Calculated properties

## alpha-quartz silicon dioxide [#154], P_Si-V_O, charge 0, spin 1/2, about C1 symmetry, nucleus: O with 2 Si at 1.62 to 1.64 Å, 1.64 Å from the atom with the most spin
HSE06 hybrid DFT results
¹⁷O principal hyperfine coupling constant (smallest in magnitude): -38.8 MHz
oxygen-17 hyperfine interaction tensor eigenvalue with the middle absolute value: -39.0 MHz
principal component of A(¹⁷O) with the largest absolute value: -48.5 MHz
core-polarisation term of the isotropic ¹⁷O HFCC: 1.49 MHz

## α-Al2O3 [R-3c], vacancy of Al next to interstitial H, charge 0, spin 1, about C1 symmetry, nucleus: O with 3 Al at 1.87 to 1.96 Å, 2.98 Å from the atom with the most spin
HSE06 hybrid DFT results
remark: the ground state is unsure
¹⁷O principal hyperfine coupling constant (smallest in magnitude): 35.1 MHz
oxygen-17 hyperfine interaction tensor eigenvalue with the middle absolute value: 36.7 MHz
principal component of A(¹⁷O) with the largest absolute value: -143 MHz
core-polarisation term of the isotropic ¹⁷O HFCC: 50.6 MHz

## IGZO (InGaZnO4) [#10], F_i defect, Ga and Zn ordered in rows, charge +2, spin 3/2, about Cs symmetry, nucleus: O with 2 Ga at 1.84 to 2.09 Å and 1 Zn at 2.24 Å, 5.75 Å from the atom with the most spin, mean of 2 alike
HSE06 hybrid DFT results
¹⁷O principal hyperfine coupling constant (smallest in magnitude): 14.3 MHz
oxygen-17 hyperfine interaction tensor eigenvalue with the middle absolute value: 14.6 MHz
principal component of A(¹⁷O) with the largest absolute value: -78.1 MHz
core-polarisation term of the isotropic ¹⁷O HFCC: 26.8 MHz

## zinc(II) oxide (ZnO), Se_O defect, charge +1, spin 1/2, about C1 symmetry, nucleus: O with 4 Zn at 1.92 to 2.00 Å, 3.25 Å from the atom with the most spin
HSE06 hybrid DFT results
¹⁷O principal hyperfine coupling constant (smallest in magnitude): 0.16 MHz
oxygen-17 hyperfine interaction tensor eigenvalue with the middle absolute value: 0.26 MHz
principal component of A(¹⁷O) with the largest absolute value: -26.9 MHz
core-polarisation term of the isotropic ¹⁷O HFCC: 7.74 MHz